First-principles data

orthorhombic HfMoGe (space group No. 62), +1.5% biaxial strain in the (100) plane
functional: HISS
density of states within about 0.4 eV of the Fermi energy: 0.292 states/eV per atom
total energy per atom referenced to zero strain: 7.387 meV per atom
direction-averaged in-plane stress σip (positive for tension): 4.778 GPa

TaMoS4 (space group P1)
functional: rVV10
density of states within about 0.4 eV of the Fermi energy: 0.512 states/eV per atom
highest zone-center phonon frequency of the computed cell: 383.8 cm^-1

monoclinic Mg2CoZnCu2 (space group No. 12)
functional: r2SCAN
density of states within about 0.4 eV of the Fermi energy: 0.574 states/eV per atom
highest zone-center phonon frequency of the computed cell: 318.9 cm^-1
Mg2CoZn3–Mg2CoCu3 mixing energy (R-3m endmembers as reference): -29.91 meV per atom

trigonal Sn3MoS6Se2 (space group No. 156)
functional: r2SCAN+rVV10
density of states within about 0.4 eV of the Fermi energy: 0.208 states/eV per atom

monoclinic V3Zn6Al2Ga (space group No. 12)
functional: HSE06
density of states within about 0.4 eV of the Fermi energy: 0.234 states/eV per atom

rhombohedral Cd2Cu5O7 (space group No. 160)
functional: HSE06
density of states within about 0.4 eV of the Fermi energy: 0.566 states/eV per atom

triclinic Pt5Sn (space group No. 2)
functional: HSE06
density of states within about 0.4 eV of the Fermi energy: 0.510 states/eV per atom

orthorhombic Zr2PtSi2 (space group No. 71)
functional: PBEsol
density of states within about 0.4 eV of the Fermi energy: 0.550 states/eV per atom

FePt3 (space group P4/mmm)
functional: rVV10
density of states within about 0.4 eV of the Fermi energy: 1.067 states/eV per atom
largest on-site spin moment: 3.263 μ_B
observed: FePt3 (Pm-3m): ordered moment = 3.3 μB (for Fe)

trigonal ordered PtSe1.75S0.25 (space group No. 156)
functional: rev-vdW-DF2
density of states within about 0.4 eV of the Fermi energy: 0.261 states/eV per atom
PtS2–PtSe2 mixing energy (P-3m1 endmembers as reference): 4.228 meV per atom

trigonal Mn5HgS2Te4 (space group No. 156), on the lattice of Cd5HgS2Te4
functional: PBEsol
density of states within about 0.4 eV of the Fermi energy: 0.436 states/eV per atom
spin polarisation in the vicinity of the Fermi level: -77.18 %
largest on-site spin moment: 4.538 μ_B

TiCo5S6 (space group P-31m)
functional: WC
density of states within about 0.4 eV of the Fermi energy: 0.869 states/eV per atom

tetragonal Au3LiZn2 (space group No. 123)
functional: LAK
density of states within about 0.4 eV of the Fermi energy: 0.242 states/eV per atom

trigonal TiTa2V3N6 (space group No. 156)
functional: r2SCAN
density of states within about 0.4 eV of the Fermi energy: 0.323 states/eV per atom

paramontroseite vanadium(IV) oxide, +5.4% shear strain between [001] and [100]
functional: LDA
density of states within about 0.4 eV of the Fermi energy: 0.617 states/eV per atom
spin polarisation in the vicinity of the Fermi level: 63.46 %
largest on-site spin moment: 0.984 μ_B

half-Heusler MgPtSb (space group No. 216)
functional: HSE06
density of states within about 0.4 eV of the Fermi energy: 0.373 states/eV per atom
highest zone-center phonon frequency of the computed cell: 247.4 cm^-1

hexagonal YHfB4 (space group No. 191), 1 + 1 superlattice
functional: PBEsol
density of states within about 0.4 eV of the Fermi energy: 0.226 states/eV per atom
GH: 207.9 GPa
Young's modulus (Voigt–Reuss–Hill average): 470.4 GPa
single-crystal elastic constant C11: 505.8 GPa
single-crystal elastic constant C12: 47.89 GPa
single-crystal elastic constant C13: 101.3 GPa

trigonal AlAu2Cu9 (space group No. 164)
functional: WC
density of states within about 0.4 eV of the Fermi energy: 0.308 states/eV per atom

monoclinic Ta2ZrCN2 (space group No. 6)
functional: HISS
density of states within about 0.4 eV of the Fermi energy: 0.281 states/eV per atom

tetragonal MnGaSn (space group No. 107)
functional: PBEsol+SOC
density of states within about 0.4 eV of the Fermi energy: 0.685 states/eV per atom
largest on-site spin moment: 3.200 μ_B
maximum on-site orbital magnetic moment (absolute value): 0.039 μ_B

tetragonal ordered LaRuSi0.75Ge0.25 (space group No. 107), at 1 GPa
functional: rev-vdW-DF2
density of states within about 0.4 eV of the Fermi energy: 0.681 states/eV per atom

monoclinic TaAu4 (space group No. 12)
functional: optB88-vdW
density of states within about 0.4 eV of the Fermi energy: 0.660 states/eV per atom

rhombohedral Nb4Ru (space group No. 166)
functional: WC
density of states within about 0.4 eV of the Fermi energy: 0.697 states/eV per atom

CoIn4 (space group I4/mmm)
functional: TM
density of states within about 0.4 eV of the Fermi energy: 0.797 states/eV per atom

TaPt2S5Te (space group Cm)
functional: LDA
density of states within about 0.4 eV of the Fermi energy: 0.294 states/eV per atom

monoclinic ordered SnZr0.5Ti0.5S2Se2 (space group No. 12)
functional: optB88-vdW
density of states within about 0.4 eV of the Fermi energy: 0.316 states/eV per atom

orthorhombic Nb3Fe3Ni3InGa2 (space group No. 44)
functional: r2SCAN+rVV10
density of states within about 0.4 eV of the Fermi energy: 0.428 states/eV per atom
spin polarisation in the vicinity of the Fermi level: 5.75 %
largest on-site spin moment: 1.613 μ_B
NbFeNiGa–NbFeNiIn mixing energy (F-43m endmembers as reference): 9.142 meV per atom

tetragonal V3Al (space group No. 123)
functional: TM
density of states within about 0.4 eV of the Fermi energy: 0.869 states/eV per atom

monoclinic TiNbSe4 (space group No. 10)
functional: HSE06+D3(BJ)
density of states within about 0.4 eV of the Fermi energy: 0.366 states/eV per atom

tetragonal MoNi4 (space group No. 87)
functional: LDA (VWN)
density of states within about 0.4 eV of the Fermi energy: 1.050 states/eV per atom

orthorhombic Hf3Ir6Zn2Ga (space group No. 71)
functional: r2SCAN
density of states within about 0.4 eV of the Fermi energy: 0.264 states/eV per atom

monoclinic CuAgGe4P6 (space group No. 8)
functional: AM05
density of states within about 0.4 eV of the Fermi energy: 0.137 states/eV per atom